DFT results

r2SCAN+rVV10 gives KTl$_{3}$Cl$_{4}$ (Cmmm) a n(K 3p) per atom summed over filled states of 6.0, an occupied K 3p band centre relative to the VBM of -12.64 eV, a n(Tl 6s) per atom summed over filled states of 1.9, an occupied Tl 6s band centre relative to the VBM of -3.74 eV, a n(Tl 6p) per atom summed over filled states of 0.8 and a n(Cl 3p) per atom summed over filled states of 5.5.
r²SCAN predicts that Ti$_{5}$TaRh$_{2}$ (I4/mmm) has a DOS at the Fermi level of 0.78 per eV per atom.
r2SCAN+rVV10 gives La$_{3}$ScTe$_{4}$ (Cmmm) a position of the reflectivity dip of 490 nm and a dip reflectance of 13 %.
r²SCAN gives SrPtGe3 (I4mm) an average QTAIM atomic volume of Sr of 18.4 Å³, an average QTAIM atomic volume of Pt of 25.2 Å³ and an average QTAIM atomic volume of Ge of 19.8 Å³.
r²SCAN predicts that Sc20Si12C (P2/m) has a stiffness matrix element C$_{46}$ of 1.2 GPa.
r²SCAN predicts that Zr$_{13}$In$_{3}$ (Amm2) has a shortest Zr–Zr bond length of 3.08 Å and a minimum zirconium–indium bond distance d$_{min}$ of 3.12 Å.
r²SCAN predicts that ScMnRh$_{2}$ (P4/mmm) has a C$_{abs}$/V of a small sphere in water (400–700 nm) of 16 μm²/μm³ and a C$_{abs}$/V of a small sphere in water (700–1350 nm) of 5.6 μm²/μm³.
r²SCAN predicts that CaScNi$_{2}$Si$_{4}$ (Amm2) has an absorptive part ε$_{2}$ of the interband dielectric function averaged from 800 to 2500 nm of 23.
r²SCAN predicts that Sc$_{2}$Fe$_{5}$GeB$_{2}$ (P4/mbm) has a minimum iron–boron bond distance d$_{min}$ of 2.15 Å, a minimum scandium–boron bond distance d$_{min}$ of 2.47 Å and a minimum iron–germanium bond distance d$_{min}$ of 2.56 Å.
r²SCAN gives α-FeP$_{4}$ (P2$_{1}$/c) a stiffness matrix element C$_{46}$ of 18.9 GPa.
r²SCAN gives Y2PdCu (P4/mmm) a bare Drude plasma energy of 5.49 eV, a minimum unscreened ħω_p over polarizations of 5.32 eV, a lowest-energy plasmon of 11.54 eV, a −Re(ε)/Im(ε) at a wavelength of 633 nm of 0.60, a solar absorptance at zero transmittance of 39 % and a VLT (10 nm film) of 50 %.
r²SCAN gives EuCrO$_{4}$(OH) (P2$_{1}$/c) a N$_{v}$ at 300 K of 1.5e+21 cm⁻³, a VB1–VB2 splitting in the spin channel of the VBM of 0.00 eV and an E$_{VBM}$ − E$_{VBM}$(opposite spin) of 0.11 eV.